Task: estimate the r2SCAN+rVV10 result for ordered Hg0.5Cd0.5Te0.25S0.75 (Cmm2, orthorhombic).
Answer: heat of formation -0.42 eV/atom